Simulation summary

crystal; theory; remark; result
interface between Au(001) and InP(001); r2SCAN; "an idealized interface; this method failed its lab check on Si and Ge"; "electron barrier 0.35 eV; hole barrier 0.68 eV"
GaAs(100)–RuAl interface; r2SCAN with HSE06 band edges; "this method failed a lab check: a barrier's change between two contacts on one III–V crystal; this method failed a lab check: a barrier's change between two nitrides or other such compounds on Si or Ge"; "electron barrier 0.83 eV; hole barrier 0.40 eV"
HfB₁₂(111)/BaAl₂O₄(0001) contact; r2SCAN+rVV10 with HSE06 band edges; this method failed a lab check: a barrier's change between two metals on one substrate; "electron barrier 0.67 eV; hole barrier 4.97 eV"
a-Al₀.₈In₀.₂O₁.₅ in contact with 4H-SiC; r2SCAN with hybrid band edges; "a learned potential made the glass; this method failed a lab check: barrier for electrons"; electron barrier -0.454 eV